{"compound": "CaSnN2", "space_group": "R-3m", "system": "electrons", "method": "HSE06+SOC", "Seebeck coefficient at 300 K (doping 1e+18 per cm³) [μV/K]": -290, "Seebeck coefficient at 300 K (doping 1e+19 per cm³) [μV/K]": -118, "Seebeck coefficient at 300 K (doping 1e+20 per cm³) [μV/K]": -31}
{"compound": "wurtzite-derived Zn3WN4", "system": "p-type carriers", "method": "HSE06+SOC", "Seebeck coefficient at 300 K (doping 1e+18 per cm³) [μV/K]": 523, "Seebeck coefficient at 300 K (doping 1e+19 per cm³) [μV/K]": 327, "Seebeck coefficient at 300 K (doping 1e+20 per cm³) [μV/K]": 149, "Seebeck coefficient at 300 K (doping 1e+21 per cm³) [μV/K]": 73}
{"compound": "Ca2VO3(AsO4)", "space_group": "#8", "system": "p-type carriers", "method": "r²SCAN+SOC", "Seebeck coefficient at 300 K (doping 1e+18 per cm³) [μV/K]": 673, "Seebeck coefficient at 300 K (doping 1e+19 per cm³) [μV/K]": 475, "Seebeck coefficient at 300 K (doping 1e+20 per cm³) [μV/K]": 283, "Seebeck coefficient at 300 K (doping 1e+21 per cm³) [μV/K]": 131}
{"compound": "HoBi2O4Br", "space_group": "#123", "system": "electron carriers", "method": "HSE", "Seebeck coefficient at 300 K (doping 1e+18 per cm³) [μV/K]": -328, "Seebeck coefficient at 300 K (doping 1e+19 per cm³) [μV/K]": -147, "Seebeck coefficient at 300 K (doping 1e+20 per cm³) [μV/K]": -40}
{"compound": "Lu2Ge2O7", "space_group": "P41212", "system": "electrons", "method": "r²SCAN+SOC", "Seebeck coefficient at 300 K (doping 1e+18 per cm³) [μV/K]": -381, "Seebeck coefficient at 300 K (doping 1e+19 per cm³) [μV/K]": -193, "Seebeck coefficient at 300 K (doping 1e+20 per cm³) [μV/K]": -58}
{"compound": "BiMg2ScO6", "space_group": "#146", "system": "p-type carriers", "method": "HSE06+SOC", "Seebeck coefficient at 300 K (doping 1e+18 per cm³) [μV/K]": 787, "Seebeck coefficient at 300 K (doping 1e+19 per cm³) [μV/K]": 589, "Seebeck coefficient at 300 K (doping 1e+20 per cm³) [μV/K]": 392, "Seebeck coefficient at 300 K (doping 1e+21 per cm³) [μV/K]": 203}
{"compound": "Ba2BiInSe5", "space_group": "#36", "system": "electron carriers", "method": "r²SCAN+SOC", "Seebeck coefficient at 300 K (doping 1e+18 per cm³) [μV/K]": -430, "Seebeck coefficient at 300 K (doping 1e+19 per cm³) [μV/K]": -252, "Seebeck coefficient at 300 K (doping 1e+20 per cm³) [μV/K]": -122, "Seebeck coefficient at 300 K (doping 1e+21 per cm³) [μV/K]": -22}
{"compound": "AuGaSe2", "space_group": "P42/m", "system": "holes", "method": "HSE06+SOC", "Seebeck coefficient at 300 K (doping 1e+18 per cm³) [μV/K]": 505, "Seebeck coefficient at 300 K (doping 1e+19 per cm³) [μV/K]": 309, "Seebeck coefficient at 300 K (doping 1e+20 per cm³) [μV/K]": 134, "Seebeck coefficient at 300 K (doping 1e+21 per cm³) [μV/K]": 40}
{"compound": "brannerite-type MgV2O6", "space_group": "C2/m", "system": "electrons", "method": "HSE06+SOC", "Seebeck coefficient at 300 K (doping 1e+18 per cm³) [μV/K]": -757, "Seebeck coefficient at 300 K (doping 1e+19 per cm³) [μV/K]": -559, "Seebeck coefficient at 300 K (doping 1e+20 per cm³) [μV/K]": -361, "Seebeck coefficient at 300 K (doping 1e+21 per cm³) [μV/K]": -172}
{"compound": "Ba2Ag2HfSe5", "space_group": "#12", "system": "electron carriers", "method": "HSE06+SOC", "Seebeck coefficient at 300 K (doping 1e+18 per cm³) [μV/K]": -440, "Seebeck coefficient at 300 K (doping 1e+19 per cm³) [μV/K]": -248, "Seebeck coefficient at 300 K (doping 1e+20 per cm³) [μV/K]": -97, "Seebeck coefficient at 300 K (doping 1e+21 per cm³) [μV/K]": -17}
{"compound": "collinsite (Ca2Mg(PO4)2·2H2O)", "system": "electron carriers", "method": "HSE06+SOC", "Seebeck coefficient at 300 K (doping 1e+18 per cm³) [μV/K]": -398, "Seebeck coefficient at 300 K (doping 1e+19 per cm³) [μV/K]": -208, "Seebeck coefficient at 300 K (doping 1e+20 per cm³) [μV/K]": -66}
{"compound": "G-La2Si2O7", "system": "electron carriers", "method": "r²SCAN+SOC", "remark": "The electrons are so heavy that they may hop rather than move in bands, which the calculation assumes", "Seebeck coefficient at 300 K (doping 1e+18 per cm³) [μV/K]": -756, "Seebeck coefficient at 300 K (doping 1e+19 per cm³) [μV/K]": -558, "Seebeck coefficient at 300 K (doping 1e+20 per cm³) [μV/K]": -360, "Seebeck coefficient at 300 K (doping 1e+21 per cm³) [μV/K]": -164}
{"compound": "Rb2PtC2", "space_group": "#164", "system": "p-type carriers", "method": "r²SCAN+SOC", "remark": "The undoped crystal's own electrons and holes change the coefficient by 10 μV/K or more up to 10¹⁹ per cm³ at 900 K, and the second set's often at heavier doping and lower temperature too. Those values hang on the gap, and on giving electrons and holes the same relaxation time. r2SCAN usually makes a gap too narrow. HSE06 gives these bands a gap of 1.49 eV", "Seebeck coefficient at 300 K (doping 1e+18 per cm³) [μV/K]": 687, "Seebeck coefficient at 300 K (doping 1e+19 per cm³) [μV/K]": 489, "Seebeck coefficient at 300 K (doping 1e+20 per cm³) [μV/K]": 289, "Seebeck coefficient at 300 K (doping 1e+21 per cm³) [μV/K]": 76}
{"compound": "Sr(OH)Cl", "space_group": "#186", "system": "electron carriers", "method": "r²SCAN+SOC", "Seebeck coefficient at 300 K (doping 1e+18 per cm³) [μV/K]": -383, "Seebeck coefficient at 300 K (doping 1e+19 per cm³) [μV/K]": -194, "Seebeck coefficient at 300 K (doping 1e+20 per cm³) [μV/K]": -56}
{"compound": "SrCa3Ge2", "space_group": "Pmc21", "system": "holes", "method": "HSE06+SOC", "Seebeck coefficient at 300 K (doping 1e+18 per cm³) [μV/K]": 471, "Seebeck coefficient at 300 K (doping 1e+19 per cm³) [μV/K]": 278, "Seebeck coefficient at 300 K (doping 1e+20 per cm³) [μV/K]": 116, "Seebeck coefficient at 300 K (doping 1e+21 per cm³) [μV/K]": 35}
{"compound": "TlNbOBr4", "space_group": "C2", "system": "holes", "method": "HSE06+SOC", "Seebeck coefficient at 300 K (doping 1e+18 per cm³) [μV/K]": 460, "Seebeck coefficient at 300 K (doping 1e+19 per cm³) [μV/K]": 267, "Seebeck coefficient at 300 K (doping 1e+20 per cm³) [μV/K]": 106, "Seebeck coefficient at 300 K (doping 1e+21 per cm³) [μV/K]": 40}